DFT results

Ca2ReC2 (Pnma) was studied in r2SCAN, where its room-temperature resistivity equals 50.1 μΩ·cm. KCu2Te2 (I4/mmm) was studied in r2SCAN, where its room-temperature resistivity equals 35.6 μΩ·cm. Within r2SCAN, Hg3InS4 (I-42m) is found to have a room-temperature resistivity of 79.0 μΩ·cm. Ti4NbN4 (I4/m) was studied in r2SCAN, where its room-temperature resistivity equals 38.8 μΩ·cm. Ni2Be2P (P3m1) was studied in r2SCAN, where its room-temperature resistivity equals 14.8 μΩ·cm. Na3Au2 (P4_2/mnm) was studied in r2SCAN, where its room-temperature resistivity equals 18.4 μΩ·cm. Within PBEsol, Mg2BC (R3m) is found to have a room-temperature resistivity of 8.1 μΩ·cm. Within r2SCAN, V3WN4 (P-6m2) is found to have a room-temperature resistivity of 11.0 μΩ·cm. Mg2HfIr2Au (P4/mmm) was studied in r2SCAN, where its room-temperature resistivity equals 8.9 μΩ·cm. Ba5Nb2O9 (I4/mmm) was studied in PBEsol, where its room-temperature resistivity equals 24.7 μΩ·cm. Within PBEsol, Mg4PdCu (I422) is found to have a room-temperature resistivity of 6.0 μΩ·cm. Dy2GeSe (C2/c) was studied in r2SCAN, where its room-temperature resistivity equals 34.7 μΩ·cm.